First-principles data

Task: estimate the DFT (PBEsol) result for La diffusion along the Σ5 (210)[001] symmetric tilt grain boundary in fcc Rh (remark: the same calculation in r2SCAN missed its lab check).
Answer: segregation energy relative to the most stable site in bulk Rh (negative = favourable) -3.31 eV